We ran DFT-r2SCAN on interstitial oxygen at an asymmetric 70° grain boundary in hexagonal close-packed ruthenium, boundary planes (10 6̄ 4̄ 1)/(8 6̄ 2̄ 9̄) (site at rank 56 of 137 in descending stability according to a machine-learned interatomic potential, solute atoms per area 0.99 nm⁻²) and found that its d_min(O-Ru) is 2.02 Å, its Bader charge on the oxygen solute is -1.00 e and its volume of the Voronoi polyhedron around the O solute is 10.3 Å³.